Within hybrid DFT (HSE06), carbon substituting for oxygen near the interface of amorphous HfO2 on amorphous In3GaZn2O8 (0.5 Å from interface 1 on the amorphous In3GaZn2O8 side) (remark: one site in one model; one charge is only metastable; includes a wider rearrangement of the stack; this method missed its lab check) is found to have a transition level above valence band of amorphous In3GaZn2O8 (+2/+1) of 3.53 eV.